Simulation summary

Q: What does r2SCAN+rVV10 give for Pd_3 adsorbed on NH-for-N substituted TiN(111) (the next N layer fully replaced by NH) (most stable configuration found, no reaction with the surface) (remark: this method missed its lab check; this method wrongly makes the bulk metal magnetic; an idealized termination)?
A: The energy per atom relative to the bulk metal is 2.30 eV.

Task: estimate the PBEsol result for Rh_4 on low-temperature (α) cristobalite SiO2(101), 4.9 F·nm⁻² (most stable configuration found, no reaction with the surface) (remark: the same calculation in r2SCAN+rVV10 missed its lab check; rests on an intact structure that is metastable against reacting with the surface; a cluster changed between flat and heaped in this method; the flat form isn't level).
Answer: energy per atom relative to the bulk metal 3.25 eV, average binding energy per atom of the supported cluster, free-atom reference (positive = bound) 3.43 eV and energy to split into supported clusters of 2 and 2 atoms 5.54 eV

Q: What does PBEsol give for Ag6/MoS2 monolayer, freestanding, with 1 in 16 top S atoms vacant (most stable configuration found, no reaction with the surface) (remark: the same calculation in r2SCAN+rVV10 missed its lab check)?
A: The energy per atom relative to the bulk metal is 0.99 eV and the average binding energy per atom of the supported cluster, free-atom reference (positive = bound) is 2.10 eV.

Q: What does r2SCAN+rVV10 give for Pt_2/Si(100)-p(2×2), clean, asymmetric dimers (lowest energy found, reactions with the surface allowed) (remark: this method missed its lab check; it reacts with the surface, and a lower structure may well be missing)?
A: The energy per atom relative to the bulk metal is 0.18 eV and the average binding energy per atom of the supported cluster, free-atom reference (positive = bound) is 5.93 eV.

Task: estimate the rev-vdW-DF2 result for Al_3 cluster on the clean m-HfO2(-111) surface (most stable configuration found, no reaction with the surface) (remark: the same calculation in r2SCAN+rVV10 missed its lab check).
Answer: energy per atom relative to the bulk metal 0.90 eV and average binding energy per atom of the supported cluster, free-atom reference (positive = bound) 2.44 eV